α-cristobalite SiO2(101) with 4.9 single silanols per nm², band of the antisymmetric C-H stretch of CH3 bonded to C (2 modes per cell) at the reacting site after the step O-H* + SiMe3(OEt) → O-SiMe2(OEt)* + CH4, 1.6 nm² cell | rev-vdW-DF2 (remark: not checked against measurements; the product may have lower forms) | IR intensity per cell from the dynamic dipole normal to the surface 11 km/mol
amorphous Si3N4 surface carrying 4.3 × 10¹⁴ NH2/cm² and 4.3 × 10¹⁴ NH/cm², band of the symmetric C-H stretch of CH3 bonded to N (the higher in wavenumber of 2 such; one mode per cell) at the reacting site after the step N-H* + Hf(NMe2)4 → N-Hf(NMe2)3* + HNMe2, lateral cell size 1.2 nm² | GGA-PBEsol (remark: not checked against measurements; one small patch, and a learned potential made the glass; the product may have lower forms; rough, from few k-points) | IIR per cell (in-plane, x + y) 0.3 km/mol